Computed values

excess Mg atom in non-crystalline MoN, inserted into the largest voids, then relaxed, average over sites; r²SCAN (remark: a learned potential made the glass); net Bader charge on Mg in the relaxed resting position: 1.70 e; Bader volume of Mg at its equilibrium site: 4.9 Å³; magnetic moment of Mg at rest (not at a saddle point): 0 μ_B; nearest-neighbor distance of Mg in the relaxed structure: 2.03 Å
In-Ga-Zn oxide (amorphous, 2:3:1 metal atomic ratio), O atom (bonded to 1 In and 2 Ga; 3.34 Å from the defect) at an O vacancy (charge +2; the missing O was bonded to 2 Ga and 1 Zn; nearest metals Zn at 2.2 Å, In at 2.5 Å, Ga at 2.7 Å, Ga at 3.0 Å and Zn at 3.2 Å); r²SCAN (remark: not checked against measurements; a learned potential made the glass; without the cell's charged background, about 0.2 eV higher per unit of positive charge; with the core hole its sign may differ); initial-state contribution to the O 1s binding energy shift from the average over O atoms in the defect-free film: -0.08 eV; O 1s binding energy shift without final-state effects, relative to the same atom in the absence of the defect: 0.14 eV
bare tetragonal SrTiO3(001), SrO-ended, ordered monolayer of the alcohol C4H10O (R-OH → RO* + H*, R = butyl, H* on a surface anion), molecules packed at 4.95 per nm², 3 to a cell; r2SCAN+rVV10 on rev-vdW-DF2 geometries (remark: this kind of calculation missed its lab check; such changes were mostly too negative); change in work function after coating, taken as the vacuum-level step with band bending neglected: 2.06 eV
cubic In2O3, Cr_In, charge +2, spin 1/2, on the In site with 6 O at a mean 2.19 Å, about C2 symmetry, nucleus: In with 6 O at 2.12 to 2.32 Å, 3.35 Å from the atom with the most spin, mean of 2 alike; r2SCAN on HSE06 geometries (remark: the isotropic part lacks core polarization); Fermi contact hyperfine parameter a of ¹¹⁵In: 82.8 MHz; ¹¹⁵In anisotropic HF coupling A_aniso (A∥ = A_iso + 2A_aniso): 3.22 MHz
(010)-oriented 180° domain boundary in polar orthorhombic HfO2, space group Pca2_1, locally Pbca wall with reversed tetragonal distortion and in-register polar layers, strained 0% along a and -3% along b; LDA on r2SCAN+rVV10 geometries (remark: not checked against measurements); σDW: -78.3 mJ/m²; areal energy barrier for the whole domain wall to move by one step, oxygen not leaving its cation tetrahedron: 618.5 mJ/m²
amorphous oxide of In and Ga in the atomic ratio 2:1, Ga atom (bonded to 5 O; 3.47 Å from the defect) at an O vacancy holding one H (charge -1; as H on metal; the missing O was bonded to 3 In and 1 Ga; nearest metals In at 1.9 Å, Ga at 2.1 Å, In at 2.1 Å, In at 2.6 Å and In at 3.3 Å); HSE06 on r2SCAN geometries (remark: such values missed their lab check; a learned potential made the glass; the structure isn't a minimum in HSE06; it may ionize in a larger cell; metals trap two of the electrons, and in HSE06 such forms are almost never as stable as charge +1); nuclear quadrupole coupling constant C_Q of ⁷¹Ga: -15.0 MHz
Mo(110) surface with a 1/2 ML (2×1) oxygen overlayer in threefold sites, C atom (in C13H17HfO; bonded to 3 C and Hf; one of 2 alike) of reacted Hf(MeCp)2Me(OMe) (split into C13H17HfO (on Mo and O) and CH3 (on Mo)), surface concentration Γ = 0.55 nm⁻²; r2SCAN on r2SCAN+rVV10 geometries (remark: other products may be lower); ground-state QTAIM charge of C: -0.16 e; atoms-in-molecules (AIM) charge on C with the core vacancy present and its charge counted: -1.24 e; change in adsorbate Bader electron population from the ground state to the core-hole state (overestimates electron transfer): 0.59
C dangling bond (backed by three Si, a C adatom over a second-layer C) with added F near the interface of SiO2 on the polar faces of 4H-SiC (model 2), 0.4 Å into the amorphous SiO2 from interface 1, the Si face (0001) of 4H-SiC against SiO2; HISS (remark: one site in one model; the site was built around H, so may be tight; a lower structure may be missing; not checked against measurements); dissociation energy for release of a free F atom, defect charge q = 0 in both initial and final states: 4.77 eV; energy gained on binding a free F atom with the Fermi level at the top of the 4H-SiC valence band: 1.89 eV; fluorine binding energy referenced to the isolated atom (Fermi energy at the center of the 4H-SiC bandgap, positive if favorable): 3.73 eV; energy gain on capture of a neutral F atom from vacuum (Fermi level at the 4H-SiC conduction-band minimum, positive if exothermic): 4.77 eV
TaN (Fm-3m, no. 225), unsupported 1.1-nm-thick nanosheet with (100) faces, made, 5 atomic layers thick, [011] transport direction, T = 300 K; PBEsol + non-self-consistent spin-orbit coupling on rescaled r2SCAN geometries (remark: not checked against measurements); ballistic electrical conductance per unit transverse length: 16.9 G₀/nm; G_ballistic/A: 1.20 ×10¹⁵ S/m²; ballistic conductance per unit area relative to bulk: 0.760; ratio of electrical conductivity to that of the bulk for a common constant relaxation time: 0.567
initially clean Ru(10-10) after adsorption of 17.4 N atoms per nm², 0.92 nm^2 surface supercell; r2SCAN+rVV10 (remark: a rebuilt layer, which a real surface needn't reach; r2SCAN+rVV10's magnetism here may be an artefact); broken backbonds per supercell: 40
the reaction CoCl2* → CoCl* + Cl* on Si-terminated CoSi2(111) precovered with 5.4 Co per nm², 1.12 nm² cell; harmonic transition-state theory on r2SCAN+rVV10//rev-vdW-DF2 (remark: the same calculation in rev-vdW-DF2 missed its lab check on clean surfaces' barriers); log₁₀ of the forward rate constant kf (s⁻¹) at 200 °C: 6.4; log₁₀ of the forward rate constant kf (s⁻¹) at 300 °C: 7.5; log₁₀ of the forward rate constant kf (s⁻¹) at 400 °C: 8.2; log10 of the probability of reaction per surface impingement from the gas at 300 °C: 0.0
aqueous cleavage of the Ge-H bond of GeH2(GeH3)-H (a cluster model of germanium) by HF with H3O⁺, extra explicit H2O: 3, etchant: 1 mol/L, preassociated, pathway: direct, no adduct; ωB97M-V/C-PCM//B3LYP-D4 (remark: this method missed its lab check; ωB97M-V's barriers for Ge and SiGe are far above those from measured etch rates); activation free energy at 25 °C (largest rise from the reactants or any earlier minimum): 146.6 kJ mol⁻¹; log10 of the Eyring rate constant per bond (s⁻¹) at 25 °C and 1 M preassociated etchant: -12.9